Calculated properties

MnAl (space group Pm-3m, no. 221), parallel spin configuration by PBEsol+SOC -> average DOS within approximately ±0.4 eV of the Fermi level 0.986 states/eV per atom, highest spin moment of any atom 1.855 μB, magnitude of the largest atomic orbital magnetic moment 0.038 μB; vs measured: MnAl (τ, P4/mmm): ordered moment = 1.94 μB (for Mn)
Ti5Co6Cu (space group Immm), -1.5% uniaxial strain along [001] by HSE06 -> average DOS within approximately ±0.4 eV of the Fermi level 0.384 states/eV per atom, E_strain 2.069 meV atom⁻¹, tension-positive uniaxial stress -3.501 GPa
Mn2C (space group Pnnm), spins 90° spiral by r²SCAN -> average DOS within approximately ±0.4 eV of the Fermi level 0.678 states/eV per atom, highest spin moment of any atom 2.576 μB
LaNiNb2O7Br (space group P4/mmm, no. 123) by r²SCAN -> average DOS within approximately ±0.4 eV of the Fermi level 0.140 states/eV per atom
CuAg3V4O12 (space group Immm, no. 71), +1.5% equibiaxial strain in (001) by r²SCAN (remark: doubtful: the average over energy may be far from the value at the Fermi level itself, and can even change the other way) -> average DOS within approximately ±0.4 eV of the Fermi level 0.355 states/eV per atom
YZnPb (space group P63/mmc, no. 194), -2.25% equibiaxial strain in (11-20) by r2SCAN+rVV10+SOC -> average DOS within approximately ±0.4 eV of the Fermi level 0.170 states/eV per atom, E_strain 10.02 meV atom⁻¹, mean in-plane stress σ∥ (positive = tensile) -3.146 GPa
Ti6NbAl5 (space group Cmmm), +2.4% biaxial strain in the (010) plane, other dimensions held by HSE06 -> average DOS within approximately ±0.4 eV of the Fermi level 0.562 states/eV per atom, E_strain 17.06 meV atom⁻¹, mean in-plane stress σ∥ (positive = tensile) 6.598 GPa
Rh4CuZnGa2 (space group I4mm, no. 107) by vdW-DF-C09 -> average DOS within approximately ±0.4 eV of the Fermi level 0.616 states/eV per atom
Ni3PO7 (space group R3m) by TM (remark: not the ground state; doubtful) -> average DOS within approximately ±0.4 eV of the Fermi level 0.597 states/eV per atom
CePd2Zn3 (space group P6/mmm, no. 191) by PBEsol -> average DOS within approximately ±0.4 eV of the Fermi level 1.771 states/eV per atom, near-EF spin polarization 44.64 %, highest spin moment of any atom 0.668 μB
CoIn2 (space group Fddd) by mBEEF -> average DOS within approximately ±0.4 eV of the Fermi level 0.812 states/eV per atom
WMoRuCo5 (space group C2) by HISS -> average DOS within approximately ±0.4 eV of the Fermi level 0.364 states/eV per atom
ZrTiTa2Nb4Ge4 (space group Pmm2), on the lattice of ZrTiTa2V4Ge4 by SOGGA -> average DOS within approximately ±0.4 eV of the Fermi level 0.446 states/eV per atom
TaSeS (space group R3m, no. 160), R3m ordering, 15% unlike pairs by r2SCAN+D3(BJ) -> average DOS within approximately ±0.4 eV of the Fermi level 0.619 states/eV per atom
Ta2MoRu8Ni (space group P3m1) by SOGGA -> average DOS within approximately ±0.4 eV of the Fermi level 1.146 states/eV per atom
Nb2RuIrO8 (space group Imm2), +1.5% biaxial strain in the (001) plane by LDA -> average DOS within approximately ±0.4 eV of the Fermi level 0.345 states/eV per atom, near-EF spin polarization -8.52 %, highest spin moment of any atom 0.321 μB, E_strain 6.194 meV atom⁻¹, mean in-plane stress σ∥ (positive = tensile) 6.221 GPa